Task: estimate the PBEsol ΔSCF on r2SCAN+rVV10 geometries result for a Cl atom (in BCl2; bonded to B) of reacted BCl3 (split into BCl2 (on Co and Si) and Cl (on Co and Si)) on clean Si-Co-Si trilayer-terminated CoSi2(111) (θ = 0.91 nm⁻²) (remark: not checked against measurements; other products may be lower).
Answer: Cl 2p3/2 binding energy shift relative to Cl bonded to B in gas-phase BCl3 (work function of the adsorbate-free surface added) -2.60 eV